[r2SCAN on HSE06 geometries] m-hafnium oxide, N_O-Y_Hf, charge -1, spin 1/2, on the O site with 4 Hf at a mean 2.20 Å, about C1 symmetry, nucleus: O with 4 Hf at 2.12 to 2.30 Å, 2.6 Å from the atom with the most spin (remark: this charge is never the stable one): quadrupole coupling eQVzz/h of ¹⁷O = -0.79 MHz, net spin on the atom (in its Voronoi cell) = 0.034 electrons
[r2SCAN on HSE06 geometries] monoclinic zirconia, Al_Zr-Al_Zr, charge -1, spin 1/2, about C1 symmetry, nucleus: O with 1 Al at 1.84 Å and 2 Zr at 2.19 to 2.23 Å, 2.4 Å from the atom with the most spin (remark: this charge is never the stable one): quadrupole coupling eQVzz/h of ¹⁷O = -2.66 MHz, net spin on the atom (in its Voronoi cell) = 0.206 electrons
[r2SCAN on HSE06 geometries] magnesium oxide, Sc_Mg-V_Mg, charge +1, spin 1, about C2v symmetry, nucleus: O with 5 Mg at 2.04 to 2.08 Å, 3.04 Å from the atom with the most spin, mean of 2 alike (remark: HSE06, which gave the structure, may spread the hole too far): quadrupole coupling eQVzz/h of ¹⁷O = -1.94 MHz, net spin on the atom (in its Voronoi cell) = 0.159 electrons